crystal & case & functional & remark & result \\
\hline
amorphous gallium-zinc oxide (2:1 Ga:Zn) & Ga atom (bonded to 4 O; 3.51 Å from the defect) at interstitial H (charge -1; as H on metal; nearest metals Zn at 1.6 Å, Zn at 1.7 Å, Zn at 2.8 Å, Ga at 3.0 Å and Zn at 3.1 Å) & HSE06 on r2SCAN geometries & such values missed their lab check; a learned potential made the glass; usually not the lowest form at this charge & NQCC C_Q for Ga-71 14.7 MHz \\
amorphous InGaZnO4 (cooled at 3 K/ps) & Ga atom (bonded to 5 O; 2.48 Å from the defect) at interstitial H (charge +1; as a hydroxyl; nearest metals Ga at 2.5 Å, In at 2.7 Å, Ga at 2.9 Å, In at 3.1 Å and Zn at 3.1 Å) & r²SCAN & such values missed their lab check; a learned potential made the glass & NQCC C_Q for Ga-71 11.1 MHz; electric field gradient asymmetry parameter 0.46 \\
amorphous Ga$_2$O$_3$ (a-Ga$_2$O$_3$) & Ga atom (bonded to 5 O; 2.42 Å from the defect) at an O vacancy (charge +2; the missing O was bonded to 3 Ga; nearest metals Ga at 1.8 Å, Ga at 2.1 Å, Ga at 2.4 Å, Ga at 2.8 Å and Ga at 3.3 Å) & HSE06 on r2SCAN geometries & such values missed their lab check; a learned potential made the glass; the structure isn't a minimum in HSE06; includes a lasting rearrangement of the glass & NQCC C_Q for Ga-71 20.0 MHz \\
amorphous In-Ga oxide (In:Ga = 1:5) & Ga atom (bonded to 4 O; 3.53 Å from the defect) at interstitial H (charge -1; as H on metal; nearest metals In at 1.8 Å, Ga at 2.5 Å, Ga at 2.7 Å, Ga at 2.9 Å and Ga at 3.0 Å) & LAK on r2SCAN geometries & such values missed their lab check; a learned potential made the glass; usually not the lowest form at this charge & NQCC C_Q for Ga-71 12.8 MHz \\
amorphous In-Ga-Zn oxide (In:Ga:Zn = 2:3:1) & Ga atom (bonded to 4 O at 1.84 to 1.95 Å), defect-free, quenched sample 6 & HSE06 on r2SCAN geometries & such values missed their lab check; a learned potential made the glass & NQCC C_Q for Ga-71 17.8 MHz \\
amorphous In-Ga-Zn oxide (In:Ga:Zn = 2:1:3) & Ga atom (bonded to 4 O; 3.75 Å from the defect) at an O vacancy holding one H (charge +1; as H on metal; the missing O was bonded to 2 In and 1 Ga; nearest metals In at 2.1 Å, In at 2.3 Å, Ga at 2.7 Å, Zn at 3.0 Å and Ga at 3.2 Å) & r²SCAN & such values missed their lab check; a learned potential made the glass; includes a lasting rearrangement of the glass & NQCC C_Q for Ga-71 13.6 MHz; electric field gradient asymmetry parameter 0.47 \\
amorphous gallium-zinc oxide (1:2 Ga:Zn) & Ga atom (neighbours O at 1.83, 1.85, 1.87 and 1.92 Å; nearest metal Ga at 3.13 Å; 2.21 Å from the defect) at interstitial H (charge +1; as a hydroxyl; nearest metals Ga at 2.2 Å, Ga at 2.4 Å, Zn at 2.5 Å, Zn at 2.7 Å and Zn at 2.9 Å) & LAK on r2SCAN geometries & such values missed their lab check; a learned potential made the glass & NQCC C_Q for Ga-71 17.4 MHz; electric field gradient asymmetry parameter 0.58 \\
non-crystalline In–Ga–Zn oxide with [In]:[Ga]:[Zn] = 1:4:1 & Ga atom (bonded to 4 O; 3.85 Å from the defect) at interstitial H (charge +1; as a hydroxyl; nearest metals Ga at 2.3 Å, Zn at 2.3 Å, Ga at 2.4 Å, Ga at 2.5 Å and In at 2.8 Å) & r²SCAN & such values missed their lab check; a learned potential made the glass; the sign means little, as η is near 1 & NQCC C_Q for Ga-71 17.3 MHz; electric field gradient asymmetry parameter 0.92 \\